fluorinated m-HfO$_2$($\bar{1}$11), F areal density 18.3 × 10¹⁴ cm⁻², ligand transfer F* + TiCl4 → Cl* + TiFCl3, which hands Cl to a top Hf atom (originally bonded to 5 F and 3 O; already with 1 Cl in place of as many F), surface area of 1.31 nm² per cell by ωB97M-V//r²SCAN+rVV10 (remark: not checked against measurements; the starting surface has a lower form; the surface is metastable, as it has a lower form) => energy of the deepest minimum found relative to the separated reactants -1.23 eV
amorphous AlF3, ligand transfer F* + Al(CH3)3 → CH3* + AlF(CH3)2, which hands CH3 to a top Al atom (originally bonded to 5 F), 1.39 nm² cell by rev-vdW-DF2//r²SCAN+rVV10 (remark: not checked against measurements; one site of one small amorphous model) => energy of the deepest minimum found relative to the separated reactants -2.30 eV, reaction energy from the strongest-bound state located to the separated products 2.01 eV
β-Ga$_2$O$_3$(010) slab with a fluorinated surface holding 11.6 F per nm², ligand transfer F* + AlCl3 → Cl* + AlFCl2, which hands Cl to a top Ga atom (originally bonded to 3 F and 2 O), surface area of 1.37 nm² per cell by r²SCAN+rVV10 (remark: not checked against measurements; the surface is metastable, as it has a lower form) => energy of the deepest minimum found relative to the separated reactants -3.21 eV, reaction energy from the strongest-bound state located to the separated products 2.59 eV
GaF3(01-12) at its fivefold site, ligand transfer F* + BCl3 → Cl* + BFCl2, which hands Cl to a top Ga atom (originally bonded to 5 F), 2.01 nm² cell by HSE06-D3(BJ)//r²SCAN+rVV10 (remark: not checked against measurements) => energy of the deepest minimum found relative to the separated reactants -1.94 eV
HfF4(100), ligand transfer F* + BCl3 → Cl* + BFCl2, which hands Cl to a top Hf atom (originally bonded to 6 F), 1.52 nm² cell by rev-vdW-DF2//r²SCAN+rVV10 (remark: not checked against measurements) => energy of the deepest minimum found relative to the separated reactants -0.79 eV, reaction energy from the strongest-bound state located to the separated products 0.48 eV
β-ZrF$_4$(100) bearing one additional ZrF$_4$ unit, ligand transfer F* + AlCl(CH3)2 → Cl* + AlF(CH3)2, which hands Cl to the added Zr atom (originally bonded to 6 F; already with 1 Cl in place of as many F), surface area of 1.54 nm² per cell by r²SCAN+rVV10 (remark: not checked against measurements) => energy of the deepest minimum found relative to the separated reactants -1.79 eV, reaction energy from the strongest-bound state located to the separated products 2.07 eV